Computed values

Calculations on a Si vacancy near the interface of SiO2 on 4H-SiC(11-20) (3.8 Å into the 4H-SiC from interface 2, at a site bonded to 4 C) with HSE06 hybrid DFT (remark: one site in one model; the defect moves or rebonds away from this site; this method missed its lab check) yield a transition level above valence band of 4H-SiC (+2/+1) of 1.26 eV, a transition level below conduction band of 4H-SiC (+2/+1) of 1.87 eV, a transition level above valence band of amorphous SiO2 (+2/+1) of 3.38 eV, a transition level below conduction band of amorphous SiO2 (+2/+1) of 4.09 eV, a transition level above valence band of 4H-SiC (+1/0) of 2.04 eV and a transition level below conduction band of 4H-SiC (+1/0) of 1.10 eV.